First-principles data

## slab model of the antipolar orthorhombic Pbca ZrO2 (001) surface (free-standing, 6 cation layers), indices referred to a 10.1 × 5.3 × 5.1 Å cell, clean surfaces, 2 La substituting for Zr and 1 O vacancy per 53 Å² surface cell, dopants in the second cation layer from the surface
r2SCAN+rVV10 results
remark: not checked against measurements
⟨ECoN⟩ of La: 8.0
avg. bond length (La): 2.484 Å
mean QTAIM charge of La: 2.16 e
minimum distance between lanthanum atoms: 4.60 Å
minimum distance between La and the oxygen vacancy: 1.39 Å
mean change in the vectors of bonds distant from the dopant sites: 0.03 Å